At the LDA level, polar orthorhombic (Pca21) Hf0.25Zr0.75O2 with Ti on 6.25% of the cation sites (stress-free, one quasi-random Zr23Hf7Ti2O64 cell, uniform polarization reversal with oxygen crossing the cation planes, through Pbcm) (remark: the same calculation in r2SCAN+rVV10 missed its lab check; real films switch at far lower fields) shows an intrinsic coercive field for forward switching, from the steepest slope of the energy path of 14.6 MV/cm and an intrinsic switching field from the maximum slope of the energy path, backward of 14.6 MV/cm.

According to PBEsol on rescaled r2SCAN geometries, cleavage along a (111) plane doped with Sn at Si sites in cubic CoSi$_2$ (Fm$\bar{3}$m) (fluorite-type structure, 2.05 Sn per nm² or 1 per 4 primitive cells of the plane, neutral cell, cut between atomic planes 1.53 Å apart, with Si outermost on both sides) (remark: not checked against measurements) has a change in unrelaxed cleavage energy per Sn atom with respect to the pristine crystal of -1.19 eV, a critical stress σ$_c$ for rigid cleavage, estimated at the r²SCAN peak-stress opening of 25.4 GPa and a relative change in maximum cleavage stress with respect to the pristine crystal, estimated at the separation where the r²SCAN traction peaks of -13.0 %.

At the HSE06 on r2SCAN geometries level, an H atom (neighbours In at 1.76 Å (which has 5 O); nearest O at 2.68 and 2.83 Å) at interstitial H (charge -1; as H on metal; nearest metals In at 1.8 Å, Zn at 2.7 Å, In at 2.9 Å, In at 3.3 Å and Ga at 3.3 Å) in amorphous oxide with a metal composition of In:Ga:Zn = 10:1:1 (remark: such values missed their lab check, which had only other elements; a learned potential made the glass; the structure isn't a minimum in HSE06; usually not the lowest form at this charge) shows a ²H QCC (C_Q) of 0.054 MHz and a quadrupole asymmetry parameter η of 0.06.

At the r2SCAN on r2SCAN+rVV10 geometries level, a Ta atom (in C6H20N4Ta; bonded to 4 N, and to O of the surface) of the adsorbed product of the step O-Ta(NMe2)4* + NH3 → O-Ta(NH2)(NMe2)3* + HNMe2 (earlier: Ta(NMe2)5 binds at O-H and loses NMe2 as HNMe2) on α-cristobalite SiO$_2$ (101) with silanol number α$_{OH}$ = 4.9 nm⁻² (single silanols) (coverage 0.61 per nm²) (remark: the product may have lower forms) shows a Q$_{Bader}$ of Ta (ground state) of 2.63 e, a final-state Bader charge of Ta, including the core-hole charge of 2.37 e and an adsorbate's uptake of Bader electrons in response to core ionisation (overstates the charge transfer) of 0.21.

According to rev-vdW-DF2, an ordered monolayer of the carboxylic acid C7H5F9O2 (R-COOH → RCOO* + H*, R = 1H,1H,2H,2H-perfluorohexyl, H* on a surface anion) on (001) face of bare monoclinic WO$_3$ (3.69 molecules per nm², 2 per cell) (remark: this kind of calculation missed its lab check; such changes were mostly too negative; protons moved, so the layer isn't quite the equation's product) has a ΔΦ (vacuum level shift, no band bending) of -0.65 eV.

According to RPBE//r2SCAN+rVV10, the etch step (*Ge)(*Si)SiF2 + F2(g) → (*Ge)SiF3 + *SiF (F2 breaking the Si-Si back bond; once the site has reacted with 1 F2) on Si$_{0.5}$Ge$_{0.5}$(100)(2×1) with two F per dimer (one on each atom) (at the Si that starts bonded to F at 1.59, F at 1.59, Si at 2.34 and Ge at 2.38 Å, whose 2.34 Å bond breaks, 1.22 nm² cell) (remark: not checked against measurements; one random arrangement of the alloy) has a pre-reaction adsorption energy (negative = favorable) of 0.20 eV, a reaction energy ΔE$_r$ (product relative to isolated reactants) of -6.44 eV and a product energy relative to the separated reactants at the best site found of -6.78 eV.

At the ωB97M-V/SMD//B3LYP-D4 level, the second TS for breaking the Ti-O bond of Ti(OH)F$_2$-OTi(OH)$_3$ (model cluster for TiO$_2$) by H$_2$O$_2$ in water without O-O scission (3 further explicit waters, etchant at 1 mol/L, a path on which the metal first binds the new group; at this point: H transfer) shows a Ti–O(leaving group) Wiberg bond index of 1.11, an intrinsic atomic orbital (IAO) charge on the Ti center of 1.54 e and an intrinsic atomic orbital (IAO) charge of the departing oxygen of -0.68 e.

At the HISS level, an O vacancy near the interface of SiO$_2$ on relaxed Si$_{0.25}$Ge$_{0.75}$(001) (4.0 Å into the amorphous SiO2 from interface 1, at a site bonded to 2 Si) (remark: one site in one model; not converged with the cell's size; the same calculation in HSE06 missed its lab check) shows a U_eff (q = +1) of -1.97 eV.

According to HSE06, a Sc-on-Ge substitution ($\mathrm{Sc_{Ge}}$) in rutile GeO$_2$ (P4$_2$/mnm) (charge 0, spin 1/2, about Cs symmetry, nucleus: O with 2 Ge at 1.95 to 1.97 Å and 1 Sc at 2.16 Å, with the most spin) has a p-orbital spin population in the atom's PAW sphere of 0.637 electrons.

At the HISS level, the Sb-P pair ($\mathrm{Sb_{Ge}}$–$\mathrm{P_{Ge}}$) in Ge (net spin 1 μB at charge +1 and 0 μB at charge 0) (remark: one charge is never the lowest (negative U); it has rearranged away from the named sites; the pair isn't bound at some charges; one vibration describes it poorly; such barriers missed their lab check, and real ones can be far lower) shows a ΔE$_b$ for hole capture, q = 0 (classical, from potential energy curves along the configuration coordinate) of 0.03 eV.

According to RPBE//rev-vdW-DF2, O adatom on O-precovered (14.5 per nm²), Si-terminated tetragonal WSi$_2$(112) (1.24 nm² cell) (remark: the same calculation in rev-vdW-DF2 missed its lab check on clean surfaces; the surface itself rearranges; the layer rearranges into a higher form than its reference, and a lower one may exist; the layer has a lower arrangement that the search missed; may include a further rebuilding of the surface) has a formation energy ΔE$_f$ with respect to gaseous H$_2$O and H$_2$ of -0.84 eV and a ΔΔE_ads vs. clean surface (positive = weaker binding) of -0.29 eV.

At the PBEsol on HSE06 geometries level, P on Si's site next to a vacancy of Hf in HfSiO4 (I41/amd) (charge 0, spin 1/2, about C1 symmetry, nucleus: P with 4 O at 1.50 to 1.56 Å, part of the defect, 4.4 Å from the atom with the most spin) (remark: this charge is never the stable one; the isotropic part lacks core polarization; in a test radical the isotropic part was over 25% off the all-electron value) shows a ³¹P Fermi contact hyperfine constant of -1.40 MHz and an axial hyperfine parameter b of phosphorus-31 (with A∥ = a + 2b) of 0.28 MHz.

At the DD-PBE0 on HSE06 geometries level, the Ga-Cu pair ($\mathrm{Ga_{Zn}}$–$\mathrm{Cu_{Zn}}$) in ZnO (charge +1, spin 1/2, about C1 symmetry) shows a spin population summed over all Cu atoms of 0.78 electrons, a spin population summed over all Ga atoms of 0.00 electrons, a spin population summed over all O atoms of 0.21 electrons and a spin population summed over all Zn atoms of 0.01 electrons.

According to HSE06-D3(BJ)//r2SCAN+rVV10, the reaction C3H8(g) → CH(CH3)2* + H* (dissociative adsorption; CH(CH3)2 goes to the Al atom and H to the N atom) at two bonded surface atoms (bare Al and bare N) on unpassivated clean AlN(10$\bar{1}$0) surface (1.23 nm² cell) (remark: r2SCAN+rVV10 missed its lab check on barriers) has an E$_a$ from the adsorbed state of 0.85 eV, an energy of the transition state above the separated reactants of 0.15 eV, a reverse activation energy of 1.91 eV and a max(E$_j$ − E$_i$) over all states i and later states j of the reaction path of 0.85 eV.

At the RPBE on r2SCAN geometries level, In diffusion by exchange with a vacancy in cubic NbC (Fm$\bar{3}$m) (on Nb's site, paired with a vacancy of Nb) (remark: the same calculation in r2SCAN missed its lab check; the ideal crystal is unstable in this method; an upper bound) shows an E$_a$ for diffusion at constant c$_v$ of 3.64 eV.

At the ωB97M-V//r2SCAN+rVV10 level, the ligand transfer Cl* + Hacnac → acnac* + HCl (acnac = 4-iminopent-2-en-2-olate), which hands acnac to a top Mg atom (originally bonded to 5 Cl) on (10$\bar{1}$4) MgCl$_2$ surface (1.56 nm² cell) (remark: not checked against measurements) shows a pre-reaction adsorption energy, negative for a bound state of -1.62 eV, a reaction energy before product desorption, relative to the separated reactants of 0.05 eV and a reaction energy with the surface in its lowest-energy configuration found, separated reactants to separated products of -0.02 eV.